Simulation summary

fluorinated α-Al2O3(0001), with 15.3 F per nm², reaction Al(OiPr)3* → Al vacancy + Al(OiPr)3(g) at a top Al atom (originally bonded to 3 O and 3 F), 1.37 nm² cell by r2SCAN+rVV10 (remark: not checked against measurements; a state may be metastable) -> energy change on desorption of the etch product 3.56 eV
cubic boron nitride (F-43m, #216), vanadium replacing boron, charge +1, spin 1/2, about D2d symmetry, nucleus: N with 3 B at 1.55 to 1.57 Å and 1 V at 1.79 Å, 1.79 Å from the atom with the most spin, mean of 4 alike by hybrid DFT (HSE06) -> p-orbital spin population in the atom's PAW sphere -0.014 electrons
AlN(10-10) with one OH on each surface Al atom and one H on each surface N atom, Hf atom (in C8H25HfN4; bonded to 4 N, and to 2 O of the surface) of reacted Hf(NMe2)4 (split into C6H18HfN3 (on O) and C2H7N (with H from the slab, with no bond to the surface)), coverage 1.08 per nm² by r2SCAN+rVV10 (remark: the surface is metastable, as it has a lower form; other products may be lower) -> shortest Hf-N bond distance 2.07 Å, maximum bond distance r_max(Hf–N) 2.61 Å, length of the shortest bond from hafnium to surface oxygen 2.02 Å, maximum Hf–O bond distance to the substrate 2.39 Å, perpendicular height above the outermost heavy atom of the adsorbate-free substrate 1.7 Å
amorphous indium gallium zinc oxide with an atomic ratio of In:Ga:Zn = 1:3:2, In atom (with a share of the trapped electrons; neighbours O at 2.07, 2.13 and 2.18 Å; nearest metal Zn at 2.80 Å; 1.58 Å from the defect) at an O vacancy (charge 0; the missing O was bonded to 1 In, 2 Ga and 1 Zn; nearest metals In at 1.6 Å, Ga at 2.0 Å, Zn at 2.1 Å, Ga at 2.2 Å and Zn at 3.6 Å) by DFT (r2SCAN) (remark: not checked against measurements; a learned potential made the glass; with the core hole its sign may differ) -> initial-state In 1s core-level binding energy shift relative to the In average in the defect-free film 0.06 eV, initial-state indium 1s core-electron binding energy minus that of the same atom without the defect 0.09 eV
InAlP2 (P-4m2) with Si on 12.5% of the Al sites (1.4×10²¹ cm⁻³), ordered alloy, periodic array of neutral dopants, at the undoped r2SCAN lattice, no spin-orbit coupling by DFT (r2SCAN) (remark: the same calculation in HSE06 missed its lab check; the sampled k-points may miss some valleys) -> electron conductivity effective mass 0.472 mₑ, bare plasma energy 1.99 eV
RuO4 on OH/H-terminated Ge(100)-(2×1), one of each per dimer, with the OH groups all on one side of the dimer row, coverage 0.78 per nm², reacted: RuO4H (with H from the surface, on Ge) by r2SCAN+rVV10 (remark: not checked against measurements; other products may be lower) -> energy of reactive adsorption from the gas phase, negative for exothermic adsorption -3.63 eV
HfO2(-111) (monoclinic, hydroxylated, terminal OH 2.3/nm², bridging OH 2.3/nm²), band of the bend of OH bonded to Hf (one mode per cell) at the reacting site after the step O-H* + RuCp2 → O-Ru(C5H5)* + CpH, 1.3 nm² cell by rev-vdW-DF2 (remark: not checked against measurements; the product may have lower forms) -> IR intensity per cell from the dynamic dipole normal to the surface 5.1 km/mol
amorphous SiO2 surface at a coverage of 4.1 F atoms per nm², surface Si atom (bonded to 4 O, and to C of the adsorbate; 2.9 Å below the adsorbate-free surface's top heavy atom) beside intact adsorbed 1,3-dimethylimidazol-2-ylidene, coverage 0.69 per nm² by PBEsol ΔSCF on r2SCAN+rVV10 geometries (remark: its lab check passed, but had no case like this; one small patch, and a learned potential made the glass; the surface is metastable, as it has a lower form) -> E_B(Si 2p3/2) (adsorbate-free surface E_vac = 0, calibrated to one experimental line) 108.67 eV, Si 2p3/2 BE shift from the substrate signal -0.58 eV
amorphous In-Zn-O with In:Zn = 2:1, O atom (bonded to 4 In; 3.63 Å from the defect) at an O vacancy with one H 3.8 Å away (charge -1; as H on metal; the missing O was bonded to 3 In and 1 Zn; the metals nearest to the vacant site are Zn at 1.8 Å, In at 1.8 Å, In at 2.2 Å, Zn at 2.9 Å and In at 3.2 Å) by DFT (r2SCAN) (remark: not checked against measurements; a learned potential made the glass; it may ionize in a larger cell; metals trap two of the electrons, and in HSE06 such forms are almost never as stable as charge +1; without the cell's charged background, about 0.2 eV higher per unit of positive charge; with the core hole its sign may differ) -> initial-state O 1s core-level binding energy shift relative to the O average in the defect-free film 0.12 eV, initial-state oxygen 1s core-electron binding energy minus that of the same atom without the defect -0.12 eV
interstitial H near the interface of Al2SiO5 on GaN(0001), 2.5 Å into the amorphous Al2SiO5 from interface 1, the Ga face, (0001), of GaN against Al2SiO5, bonded to 1 O at charge +1, bonded to 1 Al + 1 Si at charge -1 by hybrid DFT (HSE06) (remark: one site in one model) -> net spin moment of the cell at charge 0 1 μ_B, atomic charge of H in the intrinsic atomic orbital basis, charge state 0 0.04 e, largest atomic Hirshfeld spin population, on H, charge state 0 0.55 μ_B
SiC (F-43m), P on C's site at the C core of the Lomer edge dislocation, Burgers vector 1/2⟨110⟩, line along ⟨110⟩, glide plane (001), core structure: 5/7 ring, one defect per 12.3 Å of line by DFT (r2SCAN) (remark: this method missed its lab check in Si; the crystal between the cell's cores is strongly sheared) -> E_b to the dislocation (E_b > 0 attractive), E_F − E_VBM = 0.34 eV 1.39 eV, E_b to the dislocation (E_b > 0 attractive), E_F − E_VBM = 1.66 eV 1.39 eV
reaction Ni(CH2CHCH2)(Cp)* → Ni(CH2CCH2)(Cp)* + H* on Ni-terminated δ-Ni2Si(100) (axes b < a < c) precovered with 5.7 CH3 per nm², 1.05 nm² cell by RPBE//rev-vdW-DF2 (remark: the layer rearranges into a higher form than its reference, and a lower one may exist; the reactant is unbound in this method, so this means little) -> activation energy (E_a) relative to the adsorbed reactant state 0.86 eV
silicon nitride, nitrogen recoil atom, β-Si3N4 structure, on a threefold axis, bonded to 3 Si, 182-atom cell at 0 K, kicked about 3° off [10-10], 6° from pointing at a bonded neighbour, on a line that passes 0.2 Å from the Si atom 1.7 Å ahead by r2SCAN molecular dynamics -> peak kinetic energy of any non-PKA atom (11.9 eV recoil) 6.0 eV, peak kinetic energy of any non-PKA atom (14.3 eV recoil) 7.7 eV, peak kinetic energy of any non-PKA atom (17.2 eV recoil) 9.5 eV, peak kinetic energy of any non-PKA atom (20.6 eV recoil) 11.8 eV, peak kinetic energy of any non-PKA atom (24.8 eV recoil) 14.7 eV, peak kinetic energy of any non-PKA atom (29.7 eV recoil) 18.1 eV
bare Pt(111), ordered monolayer of the carboxylic acid C12H22O2 (R-COOH → RCOO* + ½ H2, R = undec-10-enyl), 5 molecules per nm², 1 per cell by rev-vdW-DF2 -> count of tail torsion angles in the gauche state 0 per cell, mean number of surface anchoring bonds 2 per molecule, mean O_ads–Pt_surf bond length 2.12 Å
interstitial H in amorphous In-W-Zn oxide (In:W:Zn = 3:1:2), mean over sites by DD-PBE0 (remark: a learned potential made the glass; not checked against measurements) -> energy of a hydroxyl with two nearby trapped electrons relative to the hydride in charge state -1 -0.63 eV
adsorbate-free TiN(100), ordered monolayer of the sulfonic acid C8H18O3S (R-SO3H → RSO3* + ½ H2, R = octyl), 3.2 molecules per nm², 2 per cell by rev-vdW-DF2 (remark: this kind of calculation missed its lab check; such tilts were far too large) -> avg. tail tilt vs. surface normal 57.5 deg
pristine rutile GeO2(110) after substitution of 2 Cl for each of 5.6 O/nm², 1.07 nm² cell by r2SCAN+rVV10 (remark: a rebuilt layer, which a real surface needn't reach; sensitive to the slab's thickness) -> initial mean Bader charge on lifted surface Ge with 3 bonds to added Cl 2.54 e, mean Bader charge after the modification, lifted surface Ge bonded to 3 Cl of the added atoms 2.12 e, average length of the intact Ge–O back bonds before surface modification (lifted surface Ge bonded to 3 added Cl) 1.911 Å, Ge–O bond length following modification, averaged over the intact back bonds of raised surface Ge bonded to 3 added Cl 1.746 Å
C-type yttria, Bi_Y, on the Y site with 6 O neighbours at a mean 2.28 Å, net spin 0 μB at charge 0 and 1 μB at charge -1 by HISS (remark: one charge is never the lowest (negative U); such values missed their lab check) -> vertical optical ionization energy, electron to the conduction band, initial charge state -1 2.47 eV
extra O atom at an interstitial site near the amorphous SiO2/amorphous InGaZnO4 interface, 1.8 Å into the amorphous SiO2 from interface 1, bonded to 2 Si at charge +2, bonded to 2 Si at charge -2 by hybrid DFT (HSE06) (remark: one site in one model; a metastable level; includes a wider rearrangement of the stack; the defect moves or rebonds away from this site; not converged with the cell's size; this method missed its lab check) -> defect level (+1/0) above E_V of a-InGaZnO4 0.78 eV, separation between the amorphous InGaZnO4 conduction-band edge and the +1/0 trap level, E_C − E_t 1.85 eV, defect level (+1/0) above E_V of a-SiO2 1.28 eV, separation between the amorphous SiO2 conduction-band edge and the +1/0 trap level, E_C − E_t 6.19 eV
α-Ga2O3 (R-3c) with Nb on 1.56% of the Ga sites (6.5×10²⁰ cm⁻³), periodic array of neutral dopants, at the undoped r2SCAN lattice, no spin-orbit coupling by TASK on r2SCAN geometries (remark: not checked against measurements; one dopant per cell can't show mixed charge states) -> number of mobile carriers per dopant in the bands of the host 0.00
Tb-doped monoclinic ZrO2 (P21/c) with Tb on 12.5% of cation sites and charge-compensating vacancies on 3.12% of O sites, stress-free, one quasi-random Zr28Tb4O62 cell by r2SCAN+rVV10 -> Bader charge of Tb (average) 2.20 e, Bader charge of Zr (average) 2.67 e, Bader charge of O (average) -1.35 e
diamond cubic Si (Fd-3m), Pt on Si's site next to Sn on Si's site, charge +1, spin 1/2, about Cs symmetry, nucleus: Si with 1 Pt at 2.34 Å and 3 Si at 2.34 to 2.39 Å, 4.04 Å from the atom with the most spin, mean of 2 alike by hybrid DFT (HSE06) -> ∫(ρ↑ − ρ↓) dV over the atom's Voronoi cell 0.070 electrons, local s-channel spin population (PAW-sphere projection) 0.002 electrons, p-orbital spin population in the atom's PAW sphere 0.019 electrons, integrated d spin density inside the atomic PAW sphere 0.004 electrons
hexagonal zirconium (P63/mmc, #194), substitutional S solute on the Zr site at the (0001) deformation fault (I2) by DFT (r2SCAN) (remark: not checked against measurements; a lower structure may be missing; may be too low, as whole planes slid) -> segregation energy at the site closest to the fault plane (negative = bound) -0.431 eV
amorphous indium gallium zinc oxide with an atomic ratio of In:Ga:Zn = 4:1:1, O atom (bonded to 2 In and 2 Ga; 2.62 Å from the defect) at interstitial H (charge -1; as H on metal; nearest metals Zn at 1.6 Å, In at 1.9 Å, Ga at 2.8 Å, In at 2.9 Å and Ga at 3.0 Å) by HSE06 on r2SCAN geometries (remark: such values missed their lab check; a learned potential made the glass; usually not the lowest form at this charge; includes a lasting rearrangement of the glass; the sign means little, as η is near 1) -> ¹⁷O C_Q -3.78 MHz
SiH2(NHtBu)2 adsorbed on hydroxylated β-Ga2O3(010), with 5.8 terminal OH and 5.8 bridging OH per nm², coverage 0.49 per nm², intact by r2SCAN+rVV10 (remark: not checked against measurements) -> ΔE_ads (negative means binding) -1.17 eV
reaction Al(CH3)3* → Al(CH3)2* + CH3* on Al-terminated γ-TiAl(110) precovered with 4.4 N(CH3)2 per nm², 1.37 nm² cell by optB88-vdW//rev-vdW-DF2 (remark: the same calculation in rev-vdW-DF2 missed its lab check on clean surfaces' barriers; an adsorbed state may be short-lived; it may split as it lands; the saddle has no imaginary mode on a rigid slab; the layer rearranges into a higher form than its reference, and a lower one may exist) -> activation energy (E_a) relative to the adsorbed reactant state 1.47 eV
gaseous [MgBr2]2, name: magnesium dibromide dimer by binary-encounter-Bethe (BEB) theory on G0W0 levels//ωB97X-D3(BJ) (remark: not checked against measurements) -> total electron-impact ionization cross section at 12 eV 0.987 Å², total electron-impact ionization cross section at 15 eV 4.83 Å², total electron-impact ionization cross section at 20 eV 10.6 Å², total electron-impact ionization cross section at 30 eV 17.1 Å², total electron-impact ionization cross section at 50 eV 21.1 Å², total electron-impact ionization cross section at 70 eV 21.0 Å²
scission of surface-bound SiCl3CH3 into surface-bound CH3 and SiCl3 on the Si/Ti termination of Ti5Si3(0001) by r2SCAN+rVV10//rev-vdW-DF2 (remark: the same calculation in rev-vdW-DF2 missed its lab check; run without spin, with rev-vdW-DF2's change with spin added; the program warned about an electronic state; only an estimate, as no saddle converged) -> activation energy (E_a) relative to the adsorbed reactant state 0.34 eV, saddle-point energy with respect to the gaseous reactant -0.77 eV
a free-standing (100) film of 6 cation layers cut from β (C2/m) Ga2O3, indexed on a 12.2 × 3.0 × 5.8 Å cell, 2×1 cell, bare, doped with 1 Al for Ga per 35 Å² cell, dopants in the outermost cation layer by one-shot HSE06 on r2SCAN+rVV10 orbitals and geometries (remark: the same calculation in r2SCAN+rVV10 missed its lab check) -> segregation energy relative to the film center (negative = favorable) 0.227 eV per Al
hexagonal hafnium (P63/mmc, #194), Rh_Hf by PBEsol on r2SCAN geometries (remark: not checked against measurements) -> solution energy of Rh relative to bulk Rh -0.48 eV
a single Ir adatom at a B step (with a triangular microfacet), with Al in every second site of its edge, of Ir(111) by r2SCAN+rVV10 (remark: this method missed its lab check on barriers; the adatom is metastable, as it's lower once it enters or rearranges the surface; the added element's arrangement is assumed) -> E_ES (exchange), descent saddle relative to terrace saddle -0.537 eV
cubic platinum dialuminide (Fm-3m, #225), isolated [100] wire in vacuum, 1.15 nm in diameter,, 36 atoms per repeat, as Al24Pt12, 300 K, current along the wire by PBEsol on rescaled r2SCAN geometries (remark: not checked against measurements; partly reconstructed from the ideal cut) -> ballistic conductance 5.92 G₀, G_ballistic/A 0.440 ×10¹⁵ S/m², (G_bal/A)/(G_bal/A)_bulk 0.477, conductivity relative to bulk at the same constant relaxation time 0.244